Simulation summary

1. pseudomorphic Au on monolayer MoS2, 1 monolayer: r2SCAN+rVV10 work function Φ 6.08 eV, shortest bond from the contact layer to a substrate S atom 2.68 Å, average Bader charge of the first-layer atoms 0.01 e, unsigned Hirshfeld spin moment per atom in the outermost layer 0.00 Bohr magnetons, first moment of the top layer's d-projected DOS relative to EF -2.56 eV
2. pseudomorphic Ag overlayer on Mg(0001), θ = 2 ML: r2SCAN+rVV10 work function Φ 4.22 eV, shortest bond from the contact layer to a substrate Mg atom 2.82 Å, unsigned Hirshfeld spin moment per atom in the outermost layer 0.00 Bohr magnetons, first moment of the top layer's d-projected DOS relative to EF -4.17 eV
3. S adsorbed on clean Ni(111), coverage 14.4 nm⁻², 0.62 nm^2 surface supercell: rev-vdW-DF2//r2SCAN+rVV10 (remark: a rebuilt layer, which a real surface needn't reach; its electronic state is in doubt; r2SCAN+rVV10 missed its lab check on level shifts) work function Φ 5.39 eV, modification-induced work function change, ΔΦ 0.05 eV
4. CuAl2 (I4/mcm), free-standing 0.65 nm diameter [001] nanowire, 11 atoms per repeat, as Al7Cu4: DFT-r2SCAN (remark: this method missed its lab check on elements' work functions; partly reconstructed from the ideal cut) work function 4.05 eV